Computed values

wide model 1 of the a-Ti0.50Si0.50/Si interface with As_Si in plane 5 (site 1, 4 Si in the first shell) by r2SCAN (VASP, relaxed, k points: 3) => energy change on segregation from the bulk -0.28 eV, electron barrier height shift -0.356 eV, change in volume relative to the undoped structure 0.201 Å3
P substituting for Ge in plane 3 (site 4, 2 Ge and 2 Si neighbors) at the a-Ti0.50(Si,Ge)0.50/Si0.5Ge0.5 interface, sample 1 by r2SCAN (VASP, relaxed, k points: 4) => energy change on segregation from the bulk -0.282 eV, electron barrier height shift -0.432 eV, change in volume relative to the undoped structure -2.18 Å3
B-for-Si substitution at plane 2, site 1 (4-fold coordinated by Si) in a-Ti0.50Si0.50-on-Si contact sample 14 by r2SCAN (VASP, unrelaxed) => energy change on segregation from the bulk -0.74 eV, electron barrier height shift 0.174 eV
In_Si at the a-Ti0.50Si0.50/Si contact (sample 5, plane 3, site 4, neighbours: 1 Ti, 4 Si) by r2SCAN (VASP, relaxed, spin orbit: False) => energy change on segregation from the bulk -1.41 eV, electron barrier height shift 0.194 eV, change in volume relative to the undoped structure 9.64 Å3
As for Si in the film (site 1, with 3 Ge and 2 Si as neighbours) at a contact of amorphous Ti0.50(Si,Ge)0.50 on Si0.5Ge0.5, sample 15 by PET-MAD (a learned potential, unrelaxed) => energy change on segregation from the bulk -0.25 eV
Se for Si in the film (site 6, with 5 Ti and 1 Si as neighbours) at a contact of amorphous Ti0.50Si0.50 on Si, sample 10 by r2SCAN (VASP, relaxed) => energy change on segregation from the bulk -1.69 eV, electron barrier height shift 0.0314 eV, change in volume relative to the undoped structure -0.231 Å3
Sn-for-Si substitution at plane 5, site 1 (4-fold coordinated by Si) in a-Ti0.50Si0.50-on-Si contact sample 23 by r2SCAN (VASP, relaxed) => energy change on segregation from the bulk 0.0577 eV, electron barrier height shift -0.0252 eV, change in volume relative to the undoped structure 7.38 Å3
Ga substituting for Si on the film side of the interface between Si and amorphous Ti0.50Si0.50 (sample 2, site 5, coordinated by 6 Ti and 3 Si) by HSE06 + spin-orbit coupling => energy change on segregation from the bulk -0.649 eV, electron barrier height shift 0.00729 eV